Simulation summary

Crystal & System & Theory & Remark & Result \\
\hline
dissociation of adsorbed SiHBr3 into SiBr3* and H* on Si-terminated t-WSi2(112) (tetragonal) & - & rev-vdW-DF2 & not checked against measurements & reaction energy (each species adsorbed separately) -1.38 eV \\
loss of one I atom from adsorbed SiFI to the surface, forming SiF* and I*, on Si-terminated TaSi2(10-12) & - & r2SCAN+rVV10//rev-vdW-DF2 & not checked against measurements; the surface itself rearranges & reaction energy (each species adsorbed separately) -0.96 eV \\
Cu2O(100) with 5.6×10¹⁴ cm⁻² bridging OH (copper native oxide model) & reaction C2H3O2* + H2 → AcOH + H* at a full inhibitor layer of acetic acid (bound by AcOH + OH* → C2H3O2* + H2O; 5.6 per nm²), supercell area of 1.43 nm² & r2SCAN+rVV10 & this method missed its lab check on layers' densities and losses; the reference surface relaxed to a lower form & reaction energy (from the separated reactants to the separated products) 0.54 eV \\
elementary step TiF4* + AlH3* → AlH3F* + TiF3* on Al-terminated Al3Ti(110) & - & rev-vdW-DF2 & this method puts whole depositions too far uphill & reaction energy (each species adsorbed separately) 0.58 eV \\
dissociation of adsorbed MoOBr4 into MoOBr3* and Br* on Si-terminated t-MoSi2(112) (tetragonal) & - & r2SCAN+rVV10//rev-vdW-DF2 & this method puts whole depositions too far uphill; the surface itself rearranges & reaction energy (each species adsorbed separately) -1.51 eV \\
bare Cu(111) surface & reaction Ru(EtCp)2 → C14H17Ru* + H* (by C-H scission; Ru(EtCp)2 = bis(ethylcyclopentadienyl)ruthenium) at a full inhibitor layer of butylamine (bound by BuNH2 → C4H10N* + ½ H2; 6.1 per nm²), less one molecule per cell,, supercell area of 1.48 nm² & r2SCAN+rVV10 & not checked against measurements & reaction energy (from the separated reactants to the adsorbed products) 0.98 eV \\
CHOH* → CH* + OH* on Mo(111) & - & RPBE//rev-vdW-DF2 & not checked against measurements & reaction energy (each species adsorbed separately) -1.63 eV \\
CH3CHCH2(ads) → CH3CHCH(ads) + H(ads) on Si-terminated RhSi(011) (MnP type, axes b < a < c) & - & r2SCAN+rVV10//rev-vdW-DF2 & not checked against measurements & reaction energy (each species adsorbed separately) 0.18 eV \\
amorphous HfO2 with 6.7 OH per 100 Å² of surface & reaction O-H* + HfCp2Me2 → O-Hf(C5H5)Me2* + CpH (HfCp2Me2 = bis(cyclopentadienyl)dimethylhafnium) at a full inhibitor layer of trimethoxy(propyl)silane (bound by Si(nPr)(OMe)3 + H* → SiC5H13O2* + CH4O; 2.5 per nm²), less one molecule per cell,, supercell area of 1.19 nm² & HSE06-D3(BJ)//r2SCAN+rVV10 & not checked against measurements; one patch of a glass that a learned potential made & reaction energy (from the separated reactants to the adsorbed products) -0.08 eV; reaction energy (from the separated reactants to the separated products) 0.17 eV \\
decomposition of adsorbed cyclo[C(CH3)(SiI3)CHCHCHCH] to adsorbed cyclo[C(CH3)(SiI2)CHCHCHCH] and adsorbed I on Si-terminated PtSi(011) (cell axes b < a < c) & - & rev-vdW-DF2 & not checked against measurements & reaction energy (each species adsorbed separately) -1.74 eV \\
surface reaction cyclo[CH(SiCl3)CHCHCHCH]* → (C5H5)* + SiCl3* over the Si-terminated (111) plane of CoSi2 & - & r2SCAN+rVV10//rev-vdW-DF2 & not checked against measurements & reaction energy (each species adsorbed separately) -0.98 eV \\
surface step CHCHCHCHC* + O* → CCHCHCHC* + OH* on the (0001) face of ruthenium & - & rev-vdW-DF2 & not checked against measurements & reaction energy (each species adsorbed separately) 0.31 eV \\
amorphous SiO2 with 4.1 OH per 100 Å² of surface & reaction O-H* + MoO2Cl2 → O-MoO2Cl* + HCl at a full inhibitor layer of acetic acid (bound by AcOH + OH* → C2H3O2* + H2O; 3.4 per nm²), less one molecule per cell,, supercell area of 1.45 nm² & HSE06-D3(BJ)//r2SCAN+rVV10 & not checked against measurements; one patch of a glass that a learned potential made; the separated products may be too high; the slab has a lower form & reaction energy (from the separated reactants to the separated products) -0.06 eV \\
reaction Ni(tmeda)Cl2* + SiH3* → Ni(tmeda)Cl* + SiH3Cl* on Ni-terminated δ-Ni2Si(100) (axes b < a < c) & tmeda: tetramethylethylenediamine & r2SCAN+rVV10//rev-vdW-DF2 & this method puts whole depositions too far uphill & reaction energy (each species adsorbed separately) -0.74 eV \\
loss of one H atom from adsorbed SiHF2 to the surface, forming SiF2* and H*, on Si-terminated NbSi2(10-12) & - & r2SCAN+rVV10//rev-vdW-DF2 & not checked against measurements & reaction energy (each species adsorbed separately) -0.22 eV \\
Si(111) with every top Si atom bearing a single H & etch step (*Si)SiCl3 → *SiCl + SiCl2(g) (SiCl2 leaving; once the site has reacted with 2 HCl), cell area 1.15 nm² & HSE06-D3(BJ)//r2SCAN+rVV10 with a CCSD(T) cluster correction & not checked against measurements & reaction energy (to the adsorbed products, before desorption) 1.40 eV \\